Computed values

When Zr-doped rocksalt Al₀.₇₅Sc₀.₂₅N with Zr on 6.25% of cation sites and charge-compensating cation vacancies on 2.08% (stress-free, one quasi-random Al32Sc12Zr3N48 cell) is calculated with r2SCAN+rVV10, the effective CN of Al is 5.8, the average length of bonds to Al is 2.063 angstrom, the effective CN of Sc is 5.9, the average length of bonds to Sc is 2.165 angstrom, the effective CN of Zr is 5.9 and the average length of bonds to Zr is 2.159 angstrom.